r2SCAN+rVV10 run on As₄Si₂Sr₃ in No. 15 finished: phononic thermal conductivity κph parallel to the crystallographic a axis at 300 K from the BTE at the r2SCAN level = 3.70 W m⁻¹ K⁻¹, lattice thermal conductivity along the b axis at 300 K (BTE, r2SCAN) = 3.09 W m⁻¹ K⁻¹, κph ∥ c (300 K, BTE, r2SCAN) = 3.65 W m⁻¹ K⁻¹, phonon mean-free-path at a normalised accumulated thermal conductivity of 0.5 at 300 K (Peierls–Boltzmann equation, r²SCAN) = 33.4 nm, isotopically pure average lattice thermal conductivity at 300 K (r2SCAN, BTE) = 3.66 W m⁻¹ K⁻¹, 4-phonon to total scattering rate ratio for heat-carrying modes (phonon BTE, r2SCAN, 300 K) = 7.0 %